Simulation summary

- one Ga atom on free-standing monolayer 1H-MoS2 with Re in place of one Mo, at the transition state for passing through: r²SCAN+rVV10 shortest Ga-Mo distance 2.56 Å, deformation energy of the sheet 6.36 eV
- Al(CH$_3$)$_3$Cl* → Al(CH$_3$)$_3$* + Cl* on W(110): harmonic transition-state theory on optB88-vdW//rev-vdW-DF2 (remark: the same calculation in rev-vdW-DF2 missed its lab check on barriers; only an estimate, as no saddle converged; further bonds break past the saddle) common logarithm of the rate constant of the back reaction in s⁻¹ per site, at 300 °C and unit coverages 11.5
- Ni atom inserted into amorphous AlN, lowest-energy site per supercell, averaged over supercells: r²SCAN+rVV10 on r²SCAN geometries (remark: not checked against measurements; a learned potential made the glass; charge or spin leaves the guest in some cells; inside a band) (3+/2+) defect level above the top of the valence band -0.52 eV
- Sr and Sn co-doped wurtzite GaN (8.33% and 8.33% of cation sites, respectively), stress-free, Ga$_{40}$Sr$_4$Sn$_4$N$_{48}$ SQS supercell, one configuration, monodomain: DFT (r2SCAN) (remark: the same calculation in r2SCAN+rVV10 missed its lab check) piezoelectric strain coefficient d$_{33}$ 3.4 pm/V, piezoelectric strain coefficient d$_{31}$ -1.7 pm/V, piezoelectric strain coefficient d$_{15}$ -4.2 pm/V, effective piezoelectric coefficient d33,f of a clamped film along c 2.32 pm/V
- anatase cell of 32 TiO$_2$ units in which aluminum replaces 2 of the titanium atoms and 1 oxygen atom is missing, lowest-energy config. found, stress = 0, SG C2/m: r²SCAN+rVV10 (remark: not checked against measurements) ECoN(Al) 4.9, largest Al displacement magnitude u$_{max}$ from ideal positions 0.34 Å, largest O displacement magnitude u$_{max}$ from ideal positions 1.22 Å
- ferroelectric o-phase (Pca21) Hf$_{0.5}$Zr$_{0.5}$O$_2$ (001) layer between two grounded Mo (110) contacts, 8 cation planes thick, ordered alloy, bcc Mo strained to fit the film, abrupt single-domain model, polarization counted from cubic fluorite, with Al in place of the metal of the electrode's first plane at its top interface, at the bottom electrode: TASK on r²SCAN+rVV10 geometries (remark: the same calculation in r2SCAN+rVV10 missed its lab check; an electrode reconstructed; includes any change in the interface's bonding) switching-induced shift of the electron injection barrier (P away from minus toward the electrode) -0.05 eV
- single Ni atom adsorbed on Ir(100): RPBE (remark: the same calculation in r2SCAN+rVV10 missed its lab check on barriers; functionals disagree on its spin) adatom migration barrier for hopping in the most favorable direction 0.781 eV, activation energy for adatom exchange with a surface atom 1.173 eV
- zinc-blende SiGe, chromium on the silicon site ($\mathrm{Cr_{Si}}$), an ordered alloy, charge 0, spin 1, about Td symmetry, nucleus: Cr with 4 Ge at 2.48 Å, part of the defect and with the most spin: PBEsol on HSE06 geometries (remark: transition-metal guests' couplings missed their lab check; may be spin-contaminated; the orbital term is left out, and may be large) Fermi contact hyperfine coupling of ⁵³Cr 12.1 MHz, chromium-53 anisotropic hyperfine coupling T (A∥ = a$_{iso}$ + 2T) 0.00 MHz
- ferroelectric LiNbO3 in R3c, Mn on Nb's site: hybrid DFT (HSE06) (remark: a charge may not be stable; a further charge may be stable; this method missed its lab check) lowest stable defect charge state -3 e
- the reaction ZrCpCl3* + AlH2* → ZrCpCl2* + AlH2Cl* on Al-terminated D023-ZrAl3(110): RPBE//rev-vdW-DF2 (remark: this method puts whole depositions too far uphill) reaction energy E$_{rxn}$, non-interacting separate adsorbates -0.85 eV
- amorphous In-Ga oxide (In:Ga = 2:1), O atom (bonded to 4 In; 3.65 Å from the defect) at an O vacancy (charge 0; the missing O was bonded to 3 In and 1 Ga; nearest metals In at 2.0 Å, In at 2.1 Å, In at 2.1 Å, Ga at 2.3 Å and Ga at 4.0 Å): DFT (r2SCAN) (remark: not checked against measurements; a learned potential made the glass; it may ionize in a larger cell; with the core hole its sign may differ) initial-state O 1s core-level binding energy shift relative to the O average in the defect-free film -0.14 eV, initial-state O 1s core-level shift (CLS) from the same atom's binding energy in the pristine structure -0.04 eV
- gas-phase oxygen transfer Ir(Me-amd)(CO)2 + N2O → IrO(Me-amd)(CO)2 + N2, Me-amd: N,N'-dimethylacetamidinate: ωB97X-D3(BJ) new Ir–O bond length in the first product 1.79 Å, Mayer bond order (MBO) of the newly formed Ir–O bond in the first product 1.59, Hirshfeld charge of Ir in the first product 0.28 e
- GaN(0001), with OH on three in four of the top Ga atoms and H2O on the rest, after adsorbing 5.7 HCl per nm², reaction HCl(g) → HCl(surface, split or whole), 1.05 nm² cell: rev-vdW-DF2//r²SCAN+rVV10 (remark: not checked against measurements; a rebuilt layer, which a real surface needn't reach; the polar slab has an unscreened field; the starting surface has a lower form) average ΔE of reaction over the coverage range from 3.8 per nm² to the present coverage -0.86 eV
- HfO2 in Pca21, Al on Hf's site next to a vacancy of O, charge +2, spin 1/2, on the O site with 4 Hf at a mean 2.18 Å, about C1 symmetry, nucleus: Hf with 7 O at 2.01 to 2.32 Å, 2.32 Å from the atom with the most spin: hybrid DFT (HSE06) (remark: the electron may be partly the host's own; the isotropic part lacks core polarization) isotropic component of the ¹⁷⁷Hf hyperfine tensor -7.05 MHz, ¹⁷⁷Hf anisotropic hyperfine parameter b (A∥ = a + 2b) 0.28 MHz
- beta-gallium sesquioxide, vacancy–calcium complex ($\mathrm{V_{O}}$–$\mathrm{Ca_{Ga}}$), charge +3, spin 1, on the Ga site with 4 O at a mean 1.84 Å and the O site with 3 Ga at a mean 1.91 Å, about C1 symmetry, nucleus: O with 3 Ga at 1.84 to 1.98 Å, 2.55 Å from the atom with the most spin: r²SCAN on HSE06 geometries ¹⁷O NQCC 2.69 MHz, net unpaired spin inside the atomic Voronoi polyhedron 0.154 electrons
- bare Pt(111), ordered monolayer of the phosphonic acid C2H7O3P (R-PO(OH)2 → RPO3H* + ½ H2, R = ethyl), 4.28 molecules per nm², 2 per cell: rev-vdW-DF2 average number of bonds anchoring the adsorbate to the surface 2 per molecule, average length of the bonds between the molecule's oxygen and surface platinum 2.16 Å
- bare Mo(110), C atom (bonded to N and 3 C) of intact adsorbed Ta(NtBu)(NEt2)3, coverage 0.65 per nm²: PBEsol ΔSCF on r²SCAN+rVV10 geometries (remark: not checked against measurements) core-level C 1s binding-energy shift (relative to C bonded to N and 3 C in gaseous Ta(NtBu)(NEt2)3, after adding the adsorbate-free surface's work function) 0.11 eV
- Zr-doped anatase TiO$_2$ (I41/amd) with 1.56% of the Ti sites substituted (4.6×10²⁰ cm⁻³), without spin-orbit coupling, periodic arrangement of neutral dopant atoms, undoped bulk r2SCAN cell dimensions: LAK on r²SCAN geometries (remark: not checked against measurements) rms electron–defect scattering matrix element of the dopant multiplied by supercell volume Ω, for q = 0.66 Å⁻¹ at 0.12 eV from the conduction band edge 35 eV Å³
- otherwise clean Ge(001)-2×1, reaction SiH2Cl* → SiHCl* + H* (decomposition of an adsorbed fragment; the group's H moves to a surface Ge atom that is three or more bonds from its site, and its Si atom bonds to a surface Ge atom that is two bonds from its site) at the two atoms of one dimer (Ge-SiH2Cl and Ge-Cl), 2.56 nm² cell: r²SCAN+rVV10 (remark: not checked against measurements; the reference surface relaxed to a lower form) reaction energy to the product at the most stable site found -0.22 eV
- gaseous Co(CO)2(NO)(NH3)⁻, doublet, in loosely held pieces, anion of: amminedicarbonyl(nitrosyl)cobalt: ωB97X-D3(BJ) shortest Co–C distance 1.758 Å, shortest Co–N distance 1.711 Å
- SiH$_3$SiH$_2$/Mo$_3$Si(110) (Si-terminated, Si precoverage 8.9 nm⁻²), A = 1.35 nm²: rev-vdW-DF2 (remark: this method missed its lab check on clean surfaces; an adsorbate has partly split) coverage-induced change in adsorption energy from the clean surface (positive if weaker) 1.06 eV
- gaseous Ir(SiClF2)Cl2: ωB97X-D3(BJ) net dipole moment 1.75 D
- zinc-blende gallium monophosphide in F$\bar{4}$3m, tin on the phosphorus site ($\mathrm{Sn_{P}}$), lowest-energy configuration for each charge state: hybrid DFT (HSE06) (remark: the spin is unsure; not checked against measurements) relaxation volume at charge +1, Fermi level at the top of the valence band 16.9 Å³, defect relaxation volume in charge state +1 at E$_F$ = E$_{CBM}$ 13.7 Å³, change in formation energy per unit tensile biaxial strain in the (001) plane for charge state +1 with the Fermi level at the valence band maximum -106 meV/%, strain derivative of the defect formation energy for uniaxial stress along [110] (tensile strain positive), charge state +1, E$_F$ at the VBM, minimum over defect orientations -75 meV/%, strain coefficient of the formation energy (tension positive) for uniaxial loading along [110] with free lateral relaxation, most positive over orientations, charge +1, Fermi level at E$_V$ -29 meV/%
- missing niobium atom on the C40 NbSi$_2$(11$\bar{2}$0) surface terminated by both niobium and silicon, unreconstructed, termination with the lowest surface energy: DFT (r2SCAN) (remark: this method missed its lab check on pure metals' adatoms; a lower path may exist; may not be converged with the cell's size; this ideal face wouldn't be stable in equilibrium) hopping barrier along [001] 3.60 eV, sum of formation and migration energies for diffusion along [001], stoichiometric composition at 300 °C 3.92 eV, hopping barrier across [001] 2.14 eV, Arrhenius activation energy for diffusion (formation + migration) at right angles to [001], stoichiometric material at 300 °C 2.46 eV